DFT results

In3GaSbAs3 (No. 6)
functional: SCAN
formation energy per atom: -0.24 eV atom⁻¹